With DFT (PBE), we obtain for CuAu-ordered GaInSb2 (space group P-4m2) (-4.5% (110) biaxial strain) a lattice constant a of 4.539 Å, a lattice constant c of 6.154 Å, a density of 5.629 g/cm³, a mean distance to the nearest neighbour of 2.713 Å, a shortest distance from In to its first shell of neighbours of 2.804 Å and a longest distance from In to its first shell of neighbours of 2.804 Å.

Calculations on trigonal S4SeTeZn6 (space group P3m1) with DFT (PBEsol) yield a lattice constant a of 3.902 Å, a lattice constant c of 19.18 Å, a density of 4.773 g/cm³ and a mean distance to the nearest neighbour of 2.351 Å.

With DFT (PBEsol), we obtain for Ta4Mo2RuCo (space group R-3m) (+1% biaxial strain in the (0001) plane) a lattice constant a of 4.492 Å, a lattice constant c of 21.57 Å, a density of 14.22 g/cm³, a mean distance to the nearest neighbour of 2.675 Å, a shortest distance from Co to its first shell of neighbours of 2.672 Å and a longest distance from Co to its first shell of neighbours of 2.740 Å.

In experiments on AgPt3 (Pm-3m), a = 3.9 Å (AuCu3 I type (L1_2)). With DFT (PBEsol), we obtain for L12 AgPt3 a lattice constant a of 3.940 Å, a density of 18.82 g/cm³, a mean distance to the nearest neighbour of 2.786 Å, a shortest distance from Ag to its first shell of neighbours of 2.786 Å and a longest distance from Ag to its first shell of neighbours of 2.786 Å.

Calculations on monoclinic H6Hf2Ti3Zr (space group Pm) with DFT (PBE) yield a lattice constant a of 5.665 Å, a lattice constant b of 3.121 Å, a lattice constant c of 7.766 Å, a density of 7.255 g/cm³, a mean distance to the nearest neighbour of 1.918 Å and a β of the conventional cell of 94.61 °.

With DFT (PBE), we obtain for cubic FeMnO6Sr2 (space group Fm-3m) (under 2.5 GPa pressure) a lattice constant a of 7.674 Å, a density of 5.614 g/cm³, a mean distance to the nearest neighbour of 2.075 Å, a shortest distance from Mn to its first shell of neighbours of 1.923 Å, a longest distance from Mn to its first shell of neighbours of 1.923 Å and a change in volume of -1.551 %.

Calculations on hexagonal Ba2CuSe3 (space group P-6) with DFT (PBE) yield a lattice constant a of 7.566 Å, a lattice constant c of 4.902 Å, a density of 3.929 g/cm³ and a mean distance to the nearest neighbour of 2.632 Å.

Calculations on orthorhombic ZrGeO4 (zirconium orthogermanate) (space group Cmmm) (uniaxial strain ε = +3% along [100]) with DFT (PBEsol) yield a lattice constant a of 6.733 Å, a lattice constant b of 6.691 Å, a lattice constant c of 3.020 Å, a density of 5.561 g/cm³, a mean distance to the nearest neighbour of 1.967 Å and a shortest distance from O to its first shell of neighbours of 1.943 Å.